formula & case & theory & remark & result \\
\hline
O-deficient site (V_O) with added N close to the a-HfO$_2$/a-InGaZn$_4$O$_7$ interface & a-HfO$_2$ side of interface 1, d = 0.2 Å & HISS & one site in one model; the glass itself may hold the carrier; includes a wider rearrangement of the stack; the same calculation in HSE06 missed its lab check & (+2/-1) charge transition level above the VBM of amorphous InGaZn$_4$O$_7$ 2.65 eV; (+1/-1) charge transition level above the VBM of amorphous InGaZn$_4$O$_7$ 2.54 eV \\
O-deficient site (V_O) with added H close to the a-Al$_2$O$_3$/a-InGaZn$_4$O$_7$ interface & a-Al$_2$O$_3$ side of interface 1, d = 0.1 Å & TASK & one site in one model; the passivant doesn't stay bonded at the defect; a nearby site is lower; a lower state of another sort isn't counted; includes a wider rearrangement of the stack; the same calculation in HSE06 missed its lab check & (+3/+1) charge transition level above the VBM of amorphous InGaZn$_4$O$_7$ 1.08 eV \\